Computed values

Task: estimate the LDA result for ScNaTe2 [R3m, rhombohedral] (remark: doubtful: it includes the strain energy of another functional's geometry).
Answer: formation enthalpy -1.10 eV per atom

Q: What does SevenNet-l3i5 (machine-learned potential) give for Hf4Zr [I4/m, tetragonal]?
A: The Voigt–Reuss–Hill shear modulus is 23.89 GPa, the modulus of elasticity (Hill average) is 66.57 GPa, the single-crystal elastic constant C11 is 135.0 GPa, the single-crystal elastic constant C12 is 88.61 GPa, the single-crystal elastic constant C13 is 88.52 GPa and the single-crystal elastic constant C33 is 134.9 GPa.

Task: estimate the HISS result for paramontroseite VO2 (under biaxial strain of -2% in the (001) plane).
Answer: largest local magnetic moment (spin contribution) 0.865 μ_B, elastic strain energy 7.924 meV atom⁻¹ and mean in-plane normal stress in the tension-positive convention -5.646 GPa

Q: What does rSCAN give for InTe [Fm-3m] (+2.4% biaxial strain in the (111) plane)?
A: The electronic DOS in a window of about ±0.2 eV centered on the Fermi energy is 0.494 states/eV per atom, the avg. Fermi velocity vF is 9.115 10⁵ m/s and the mean in-plane normal stress in the tension-positive convention is 1.448 GPa.

Task: estimate the SevenNet-0 (machine-learned potential) result for V6Mo3Mn2Cr [Cmmm, orthorhombic].
Answer: formation enthalpy -0.18 eV per atom

Task: estimate the r²SCAN result for InGaAlP3 [Pmm2].
Answer: minimum optical phonon frequency ω_min at the Γ point (imaginary modes negative) 59.62 cm-1, lattice thermal conductivity at 300 K, averaged over x, y and z 31.79 W m⁻¹ K⁻¹ and κl,avg (300 K, no isotope scattering) 32.09 W m⁻¹ K⁻¹

Q: What does r²SCAN give for Mg7Sn [P-6m2, hexagonal]?
A: The density is 2.655 g/cm³, the mean nearest-neighbor separation is 3.134 Å and the average distance from the Sn site to its 12 nearest neighbors is 3.177 Å.

Q: What does r2SCAN+D3(BJ) give for Pd4Se3S5 [P3m1]?
A: The electronic DOS in a window of about ±0.4 eV centered on the Fermi energy is 0.331 states/eV per atom.